{"compound": "HfCoNi2Si4", "space_group": "Pm, #6", "system": "-2% [100] uniaxial strain", "method": "WC", "density of states within about 0.2 eV of the Fermi level [states/eV per atom]": 0.506}
{"compound": "TaNi3Cu3Ga", "space_group": "Pmmm, #47", "system": "-2.4% [100] uniaxial strain", "method": "AM05", "density of states within about 0.2 eV of the Fermi level [states/eV per atom]": 1.042}
{"compound": "TeCrO6", "space_group": "Amm2, #38", "method": "SCAN", "remark": "doubtful", "density of states within about 0.2 eV of the Fermi level [states/eV per atom]": 0.114}
{"compound": "InN", "space_group": "P-6m2, #187", "method": "r2SCAN+rVV10", "density of states within about 0.2 eV of the Fermi level [states/eV per atom]": 0.102, "energy relative to the wurtzite structure [meV/atom]": 550.4}
{"compound": "Ag2Cu3NiSn2", "space_group": "Amm2", "system": "+1% biaxial strain in the (001) plane", "method": "DFT-PBE", "density of states within about 0.2 eV of the Fermi level [states/eV per atom]": 0.407}
{"compound": "PdPtCo2O4", "space_group": "C2/m, #12", "system": "+2% biaxial strain parallel to (010), zero out-of-plane strain", "method": "vdW-DF-cx", "density of states within about 0.2 eV of the Fermi level [states/eV per atom]": 0.229}
{"compound": "HgPbSe2", "space_group": "P4/mmm, #123", "system": "at the lattice parameters of HgPbS2", "method": "DFT (r2SCAN)", "density of states within about 0.2 eV of the Fermi level [states/eV per atom]": 0.203, "mean Fermi velocity [10⁵ m/s]": 8.496}
{"compound": "TiMoSi2", "space_group": "Pmm2", "system": "-0.75% biaxial strain in the (001) plane", "method": "DFT (LDA)", "density of states within about 0.2 eV of the Fermi level [states/eV per atom]": 0.463, "mean Fermi velocity [10⁵ m/s]": 5.167, "energy relative to the unstrained cell [meV/atom]": 1.684, "mean in-plane stress, positive in tension [GPa]": -2.318}
{"compound": "B3AlAs2Bi2", "space_group": "Cm", "method": "DFT (LDA)", "density of states within about 0.2 eV of the Fermi level [states/eV per atom]": 0.192}
{"compound": "Ti2MoN3", "space_group": "Immm, #71", "system": "at a pressure of 4 GPa", "method": "DFT-PBE", "density of states within about 0.2 eV of the Fermi level [states/eV per atom]": 0.467}
{"compound": "Ge4SnC3", "space_group": "P3m1, #156", "system": "(0001) biaxial strain, ε = +1%", "method": "rev-vdW-DF2", "density of states within about 0.2 eV of the Fermi level [states/eV per atom]": 0.216}
{"compound": "TiAlO3", "space_group": "R3c, #161", "method": "DFT-PBEsol", "density of states within about 0.2 eV of the Fermi level [states/eV per atom]": 0.540, "spin polarisation near the Fermi level [%]": 99.74, "largest spin moment on one atom [μB]": 0.682}
{"compound": "Al4TeSeP2", "space_group": "Fmm2, #42", "system": "at a pressure of 3 GPa", "method": "DFT-PBE", "density of states within about 0.2 eV of the Fermi level [states/eV per atom]": 0.327}
{"compound": "Ni3Fe", "space_group": "R-3m", "system": "+1% biaxial strain in the (0001) plane", "method": "DFT-PBEsol", "density of states within about 0.2 eV of the Fermi level [states/eV per atom]": 1.218, "mean Fermi velocity [10⁵ m/s]": 2.650, "spin polarisation near the Fermi level [%]": -68.59, "largest spin moment on one atom [μB]": 2.480, "energy relative to the unstrained cell [meV/atom]": 2.798, "mean in-plane stress, positive in tension [GPa]": 4.460, "measured": "unstrained Ni3Fe (phase not stated): ordered moment 2.91 μB (for Fe)"}
{"compound": "WZrRuN3", "space_group": "P-6, #174", "method": "DFT (r2SCAN)", "density of states within about 0.2 eV of the Fermi level [states/eV per atom]": 0.693}
{"compound": "rock-salt ScBi", "space_group": "Fm-3m, #225", "method": "DFT-PBE", "density of states within about 0.2 eV of the Fermi level [states/eV per atom]": 0.198, "mean Fermi velocity [10⁵ m/s]": 6.037, "shear modulus (Hill average) [GPa]": 31.03, "Young's modulus (Hill average) [GPa]": 79.22, "elastic constant C11 [GPa]": 133.4, "elastic constant C12 [GPa]": 21.94}
{"compound": "TiNb2TaC4", "space_group": "P2/m, #10", "method": "DFT (LDA)", "density of states within about 0.2 eV of the Fermi level [states/eV per atom]": 0.349}
{"compound": "HfMoN2", "space_group": "P4/mmm, #123", "method": "DFT-PBE", "density of states within about 0.2 eV of the Fermi level [states/eV per atom]": 0.650, "mean Fermi velocity [10⁵ m/s]": 4.875}
{"compound": "Co2Au", "space_group": "I4/mmm, #139", "method": "DFT (LDA)", "density of states within about 0.2 eV of the Fermi level [states/eV per atom]": 0.923, "mean Fermi velocity [10⁵ m/s]": 3.257, "spin polarisation near the Fermi level [%]": -65.47, "largest spin moment on one atom [μB]": 1.663}
{"compound": "CuFePt3Ni3", "space_group": "P-4m2", "method": "DFT-PBE", "density of states within about 0.2 eV of the Fermi level [states/eV per atom]": 0.866, "spin polarisation near the Fermi level [%]": -33.82, "largest spin moment on one atom [μB]": 3.011}
{"compound": "Ti4NbN5", "space_group": "R-3m, #166", "method": "DFT-PBE", "density of states within about 0.2 eV of the Fermi level [states/eV per atom]": 0.411}
{"compound": "NbPI", "space_group": "P-6m2, #187", "system": "+1.5% biaxial strain parallel to (0001), zero out-of-plane strain", "method": "PBE+D3(BJ)", "density of states within about 0.2 eV of the Fermi level [states/eV per atom]": 1.091, "energy relative to the unstrained cell [meV/atom]": 3.039, "mean in-plane stress, positive in tension [GPa]": 1.006}
{"compound": "Ti2SiGe", "space_group": "P2/m", "method": "WC", "density of states within about 0.2 eV of the Fermi level [states/eV per atom]": 0.558}
{"compound": "WGeSi", "space_group": "Cmcm, #63", "system": "-1.6% [100] uniaxial strain", "method": "DFT (LDA)", "density of states within about 0.2 eV of the Fermi level [states/eV per atom]": 0.160, "energy relative to the unstrained cell [meV/atom]": 5.280, "uniaxial stress, positive in tension [GPa]": -7.482}
{"compound": "Ag5NCl2", "space_group": "R-3m, #166", "method": "DFT-PBE", "density of states within about 0.2 eV of the Fermi level [states/eV per atom]": 0.226}
{"compound": "Mn2PtPd5", "space_group": "P4/mmm, #123", "method": "DFT-PBEsol", "density of states within about 0.2 eV of the Fermi level [states/eV per atom]": 1.067, "spin polarisation near the Fermi level [%]": 8.58, "largest spin moment on one atom [μB]": 3.811}
{"compound": "Sr2TiNbO6", "space_group": "I4/m, #87", "system": "(001) biaxial strain, ε = +3%", "method": "DFT-PBE", "density of states within about 0.2 eV of the Fermi level [states/eV per atom]": 0.235, "energy relative to the unstrained cell [meV/atom]": 20.54, "mean in-plane stress, positive in tension [GPa]": 8.555}
{"compound": "ordered Sn0.5Ge0.5", "space_group": "P-6m2, #187", "system": "(11-20) biaxial strain, ε = +1%", "method": "LAK", "density of states within about 0.2 eV of the Fermi level [states/eV per atom]": 0.009}
{"compound": "HfZr2CN2", "space_group": "P-3m1, #164", "method": "DFT (r2SCAN)", "density of states within about 0.2 eV of the Fermi level [states/eV per atom]": 0.273}
{"compound": "NiCuAl2", "space_group": "Imm2, #44", "system": "+0.5% [001] uniaxial strain", "method": "PW91", "density of states within about 0.2 eV of the Fermi level [states/eV per atom]": 0.373, "mean Fermi velocity [10⁵ m/s]": 6.841}
{"compound": "AuAg2Sn3", "space_group": "Fmm2, #42", "system": "-3% [100] uniaxial strain", "method": "DFT-PBE", "density of states within about 0.2 eV of the Fermi level [states/eV per atom]": 0.345}
{"compound": "PtNi3Al4", "space_group": "R3, #146", "system": "+1% [0001] uniaxial strain", "method": "AM05", "density of states within about 0.2 eV of the Fermi level [states/eV per atom]": 0.258}